First-principles data

Calculations on HfTiCu (P4/nmm) (+1.5% biaxial strain in the (110) plane, other dimensions held) with r2SCAN meta-GGA yield a nearest-neighbor distance averaged over all atoms of 2.742 angstrom, a shortest center-to-vertex distance in the Hf coordination polyhedron of 2.879 angstrom and a largest Hf–ligand distance in the first coordination shell of 3.459 angstrom.

With r2SCAN meta-GGA, we obtain for YCuGa (C2/m) (with the lattice vectors of YAgGa) a nearest-neighbor distance averaged over all atoms of 2.747 angstrom and a mean Cu-site bond distance (CN = 10) of 2.987 angstrom.

With r2SCAN+D3(BJ), we obtain for Nb2CSe2 (R-3m) (on the lattice of Nb2CS2) a nearest-neighbor distance averaged over all atoms of 2.364 angstrom and a mean Se-site bond distance (CN = 3) of 2.586 angstrom.

With DFT (PBEsol), we obtain for FeCoNi (P3m1) (on the lattice of RuCoNi) a nearest-neighbor distance averaged over all atoms of 2.480 angstrom and a mean Fe-site bond distance (CN = 12) of 2.567 angstrom.

Calculations on Ti2MoGe2Si4 (C222) (+1.5% biaxial strain in the (100) plane, other dimensions held) with r2SCAN meta-GGA yield a nearest-neighbor distance averaged over all atoms of 2.581 angstrom, a shortest center-to-vertex distance in the Ge coordination polyhedron of 2.618 angstrom and a largest Ge–ligand distance in the first coordination shell of 2.801 angstrom.

Calculations on ordered HgSnTe0.5S0.5Se (Cm) (with the lattice vectors of Pb2Sn2TeSSe2) with rev-vdW-DF2 yield a nearest-neighbor distance averaged over all atoms of 2.707 angstrom and a mean first-shell distance at the Hg site of 2.844 angstrom.

With DFT (PBEsol), we obtain for orthorhombic tridymite (SiO2) (C2221) (+2% axial strain along [100] at fixed cross-section) a nearest-neighbor distance averaged over all atoms of 1.614 angstrom, a shortest center-to-vertex distance in the Si coordination polyhedron of 1.608 angstrom and a largest Si–ligand distance in the first coordination shell of 1.622 angstrom.

Calculations on Fe3Co3Ni2 (P4mm) (with the lattice vectors of Fe3Co3Pt2) with DFT (PBEsol) yield a nearest-neighbor distance averaged over all atoms of 2.491 angstrom and a mean first-shell distance at the Ni site of 2.643 angstrom.

With HSE06 hybrid DFT, we obtain for PbZn3Se3Te (Pmm2) (with the lattice vectors of PbCd3Se3Te) a nearest-neighbor distance averaged over all atoms of 2.682 angstrom and a mean Zn-site bond distance (CN = 4) of 2.698 angstrom.

Calculations on Ga3Al2N4P (R3m) (+2.4% axial strain along [0001] at fixed cross-section) with r2SCAN meta-GGA yield a nearest-neighbor distance averaged over all atoms of 1.981 angstrom, a shortest center-to-vertex distance in the Ga coordination polyhedron of 1.968 angstrom and a largest Ga–ligand distance in the first coordination shell of 1.998 angstrom.

Calculations on Rb3ReH6 (Fm-3m) (with the lattice vectors of Cs3ReH6) with r2SCAN meta-GGA yield a nearest-neighbor distance averaged over all atoms of 2.205 angstrom and a mean first-shell distance at the Rb site of 3.231 angstrom.

With r2SCAN meta-GGA, we obtain for Al2B2NAs3 (Amm2) (with the lattice vectors of Ga2B2NAs3) a nearest-neighbor distance averaged over all atoms of 1.994 angstrom and a mean first-shell distance at the Al site of 1.907 angstrom.

Calculations on C5F2BrI2N (P21/c) (on the lattice of C5H2BrI2N) with rVV10 yield a nearest-neighbor distance averaged over all atoms of 1.542 angstrom and a mean first-shell distance at the F site of 1.348 angstrom.

With r2SCAN meta-GGA, we obtain for SrCo2O3 (Cmmm) (+1.12% shear strain between [001] and [010]) a nearest-neighbor distance averaged over all atoms of 1.982 angstrom, a shortest center-to-vertex distance in the Sr coordination polyhedron of 2.625 angstrom and a largest Sr–ligand distance in the first coordination shell of 2.671 angstrom.

With r2SCAN meta-GGA, we obtain for BaSbAs2 (C2/m) ([010]–[100] shear strain: +4.5%) a nearest-neighbor distance averaged over all atoms of 2.712 angstrom, a shortest center-to-vertex distance in the Sb coordination polyhedron of 2.630 angstrom and a largest Sb–ligand distance in the first coordination shell of 2.851 angstrom.

With r2SCAN meta-GGA, we obtain for K2UO4 (I4/mmm) ((100) biaxial strain, ε_∥ = +3%, ε_⊥ = 0) a nearest-neighbor distance averaged over all atoms of 2.272 angstrom, a shortest center-to-vertex distance in the O coordination polyhedron of 1.924 angstrom and a largest O–ligand distance in the first coordination shell of 2.235 angstrom.

Calculations on Ga2BPAs2 (Imm2) ((001) biaxial strain, ε_∥ = +3%, ε_⊥ = 0) with HSE06 hybrid DFT yield a nearest-neighbor distance averaged over all atoms of 2.222 angstrom, a shortest center-to-vertex distance in the B coordination polyhedron of 2.114 angstrom and a largest B–ligand distance in the first coordination shell of 2.185 angstrom.

With DFT (PBEsol), we obtain for Sc3Ir2Zn (P4/mmm) (with the lattice vectors of Sc3Co2Zn) a nearest-neighbor distance averaged over all atoms of 2.719 angstrom and a mean Ir-site bond distance (CN = 8) of 2.718 angstrom.

With HSE06 hybrid DFT, we obtain for Y2SeO6 (I-42m) (with the lattice vectors of Y2SO6) a nearest-neighbor distance averaged over all atoms of 1.884 angstrom and a mean Se-site bond distance (CN = 4) of 1.614 angstrom.

With DFT (PBEsol), we obtain for ScMnSi (Pnma) (with the lattice vectors of ScMnGe) a nearest-neighbor distance averaged over all atoms of 2.535 angstrom and a mean Si-site bond distance (CN = 9) of 2.639 angstrom.

Calculations on orthorhombic-I HfO2 ([001]–[010] shear strain: +4.5%) with r2SCAN meta-GGA yield a nearest-neighbor distance averaged over all atoms of 2.060 angstrom, a shortest center-to-vertex distance in the Hf coordination polyhedron of 2.017 angstrom and a largest Hf–ligand distance in the first coordination shell of 2.225 angstrom.

With r2SCAN meta-GGA, we obtain for Pd3Pt2Fe3 (R-3m) (with the lattice vectors of Co3Pt2Fe3) a nearest-neighbor distance averaged over all atoms of 2.468 angstrom and a mean first-shell distance at the Pd site of 2.696 angstrom.

Calculations on Ru7Al (Fm-3m) (with the lattice vectors of Co7Al) with DFT (PBEsol) yield a nearest-neighbor distance averaged over all atoms of 2.475 angstrom and a mean Ru-site bond distance (CN = 12) of 2.475 angstrom.

With HSE06 hybrid DFT, we obtain for ScGa2BN4 (R3m) (on the lattice of ScAl2BN4) a nearest-neighbor distance averaged over all atoms of 1.793 angstrom and a mean Ga-site bond distance (CN = 4) of 1.893 angstrom.